Simulation summary

Calculations on the hexagonal Sc₂TeS (11-20) surface (P6₃/mmc, #194) (slab thickness = 9.5 Å) with DFT-PBEsol yield a surface energy σ of 1.07 J m-2.

With MACE-MPA-0 (machine-learned potential), we obtain for the orthorhombic Mo₈WNb₃ (001) surface (Immm, #71) (slab thickness = 14.2 Å) a surface energy σ of 3.49 J m-2.

Calculations on the monoclinic Zn₃CaGe₂ (100) surface (C2/m, #12) (slab thickness = 21.5 Å) with hybrid DFT (HSE06) (remark: doubtful: it includes the strain energy of another functional's geometry) yield a surface energy σ of 0.90 J m-2.

With DFT-PBEsol, we obtain for the monoclinic LaCa₅N₄ (100) surface (C2/m, #12) (slab thickness = 7.6 Å) a surface energy σ of 0.62 J m-2.

With DFT-PBEsol, we obtain for the rhombohedral CsBrF₆ (11-20) surface (R-3m, #166) (slab thickness = 8.6 Å) a surface energy σ of 0.09 J m-2.

Calculations on the (010) surface of La5FeAg2 (Pbam) (18.3 Å film) with DFT (r2SCAN) (remark: doubtful: it includes the strain energy of another functional's geometry) yield a surface energy σ of 0.72 J m-2.

Calculations on the (101) surface of WRh2 (I41/amd) (7.6 Å film) with DFT-PBEsol yield a surface energy σ of 3.36 J m-2.

With PET-MAD-S 1.6+D3(BJ) (machine-learned potential), we obtain for the (11-20) surface of Cd5S2Se3 (R3m) (8.5 Å film) a surface energy σ of 0.50 J m-2.

With PET-OMat-S (machine-learned potential), we obtain for the (11-20) surface of MnFe (P-6m2) (7.3 Å film) a surface energy σ of 2.85 J m-2.

With MACE-MPA-0 (machine-learned potential), we obtain for the triclinic Ga₂Au₈Sc (010) surface (P-1, #2) (slab thickness = 9.8 Å) a surface energy σ of 0.65 J m-2.

Calculations on the monoclinic Al₃Pt₂Sr₂ (001) surface (C2/m, #12) (slab thickness = 6.5 Å) with MACE-MPA-0 (machine-learned potential) yield a surface energy σ of 0.95 J m-2.

With DFT-PBEsol, we obtain for the hexagonal InHf₅ (10-10) surface (P-62m, #189) (slab thickness = 9.4 Å) a surface energy σ of 2.24 J m-2.

Calculations on the (11-20) surface of Ni2AgAl3 (P3m1) (4.2 Å film) with GAM (remark: doubtful: it includes the strain energy of another functional's geometry) yield a surface energy σ of 1.93 J m-2.

Calculations on the (100) surface of In5As4Sb (Imm2) (4.4 Å film) with DFT-PBEsol yield a surface energy σ of 0.43 J m-2.

With hybrid DFT (HSE06), we obtain for the tetragonal Li₂O (001) surface (P4₂/mnm, #136) (slab thickness = 13.8 Å) a surface energy σ of 1.24 J m-2.

Calculations on the monoclinic HgMgS₂ (010) surface (Cm, #8) (slab thickness = 6.2 Å) with DFT-PBEsol yield a surface energy σ of 0.46 J m-2.